DFT results

Q: What does DFT (r2SCAN) give for SrCa$_2$PbTe$_3$Se (Pm, no. 6)?
A: The atomic volume is 33.0 Å^3/atom.

Task: estimate the DD-PBE0+SOC result for YWN$_3$ (R3c, no. 161) (-2% axial strain in the [11$\bar{2}$0] direction).
Answer: calculated electronic band gap 1.91 eV

Task: estimate the DFT (LDA) result for HfZrRu$_2$Sb$_2$ (P$\bar{4}$m2, no. 115).
Answer: atomic volume 20.1 Å^3/atom

Q: What does r²SCAN+rVV10 give for PbGe$_2$Br$_6$ (C2/m, no. 12) (remark: doubtful)?
A: The lowest optical phonon frequency at Γ (imaginary shown as negative) is -46.49 cm^-1.

Task: estimate the hybrid DFT (HSE06) result for V6CoPd (Pm-3).
Answer: formation energy from the elements -0.10 eV per atom

Task: estimate the PET-MAD-S 1.6 (machine-learned potential) result for B20 NiSi (P213) (-1.2% uniaxial strain along [001]).
Answer: E(ε) − E(0) 0.197 meV per atom and σ$_{uniaxial}$ (tensile > 0) -0.045 GPa

Q: What does rev-vdW-DF2 give for ZrTa$_2$TiB$_4$ (Pmm2, no. 25)?
A: The DOS near E$_F$ (about ±0.2 eV) is 0.378 states/eV per atom.

Task: estimate the r²SCAN+D3(BJ) result for NaAuCdSiS2Se2 (#1).
Answer: atomic volume 23.7 Å^3/atom

Task: estimate the DFT (PBEsol) result for Sn$_4$AsI$_3$Br$_2$ (C2/m, no. 12).
Answer: calculated electronic band gap 0.21 eV

Q: What does HSE03+SOC give for zirconium monoarsenide (ZrAs) (P6$_3$/mmc, no. 194) (initially NiAs-type)?
A: The DOS near E$_F$ (about ±0.2 eV) is 0.508 states/eV per atom and the average v$_F$ is 4.489 10⁵ m/s.

Task: estimate the DFT (PBEsol) result for Tl2Te (P-3m1) (remark: without LO-TO splitting).
Answer: ω$_{max}$(Γ) 75 cm^-1

Task: estimate the LDA+SOC result for ditungsten carbide (W$_2$C) (Pnnm, no. 58).
Answer: DOS near E$_F$ (about ±0.2 eV) 0.496 states/eV per atom

Task: estimate the DFT (r2SCAN) result for Hg$_2$ZnSeTe$_2$ (Imm2, no. 44) (at a pressure of 1.5 GPa).
Answer: a-axis lattice constant 4.371 Å, cell length b 4.408 Å, unit-cell parameter c 18.71 Å, crystal density 7.377 g cm⁻³, mean distance to the closest neighbouring atom 2.649 Å and shortest center-to-vertex distance in the Se coordination polyhedron 2.505 Å

Task: estimate the PET-MAD-S 1.6 (machine-learned potential) result for ScPdGaAl$_4$ (P4/mmm, no. 123).
Answer: VRH shear modulus G 53.30 GPa, VRH-averaged elastic modulus E 132.9 GPa, elastic constant C$_{11}$ 190.8 GPa, elastic constant C$_{12}$ 21.82 GPa, elastic constant C$_{13}$ 53.51 GPa and elastic constant C$_{33}$ 147.5 GPa

Task: estimate the hybrid DFT (HSE06) result for ZrPdCu (I4mm) (remark: doubtful: it includes the strain energy of another functional's geometry).
Answer: formation energy from the elements -0.60 eV per atom

Task: estimate the DFT (r2SCAN) result for Li$_2$Mg$_2$TlGaO$_6$ (C2, no. 5) (biaxially strained by -0.75% in the (001) plane).
Answer: atomic volume 9.8 Å^3/atom

Task: estimate the DFT (LDA) result for VZnBr4 (C2/m) (remark: not the ground state; doubtful: it includes the strain energy of another functional's geometry).
Answer: formation energy from the elements -1.03 eV per atom

Q: What does hybrid DFT (HSE06) give for AlSiS (R$\bar{3}$m, no. 166)?
A: The calculated E$_g$ (direct) is 2.198 eV.

Task: estimate the PET-OMat-S (machine-learned potential) result for V$_2$Ni$_5$Pd (I4/mmm, no. 139).
Answer: bulk modulus B$_0$ 198 GPa

Task: estimate the HISS result for TmBi$_2$O$_4$Br (P4/mmm, no. 123) (remark: doubtful: the run may have ended in a false, metastable or unconverged electronic or spin state).
Answer: calculated electronic band gap 0.00 eV

Q: What does MACE-MPA-0 (machine-learned potential) give for NbW$_4$ (I4/m, no. 87)?
A: The formation energy from the elements is -0.05 eV per atom.

Task: estimate the hybrid DFT (HSE06) result for Mg$_4$TeSe$_3$ (Pm$\bar{3}$m, no. 221) (biaxially strained by -2% in the (111) plane).
Answer: atomic volume 21.3 Å^3/atom

Task: estimate the DFT (LDA) result for Ru$_2$PtNi (Cmmm, no. 65).
Answer: atomic volume 12.9 Å^3/atom

Q: What does r²SCAN+D3(BJ) give for Be$_2$Al$_2$Si$_2$P$_5$N (P1, no. 1) (remark: doubtful: it includes the strain energy of another functional's geometry)?
A: The alloy formation enthalpy from the Cc parent compounds BeAlSiN$_3$ and BeAlSiP$_3$ is 154.3 meV per atom.